Simulation summary

Q: What does DFT-r2SCAN give for a (112̄0)-oriented CoLa₂Ba surface (No. 164) (4.1 Å thin film)?
A: The calculated band gap E_g is 0.00 eV.

Q: What does r2SCAN+D3(BJ)-ATM give for a (100)-oriented ordered Cd₀.₄Zn₀.₆Se surface (No. 119) (4.1 Å thin film)?
A: The calculated band gap E_g is 2.40 eV.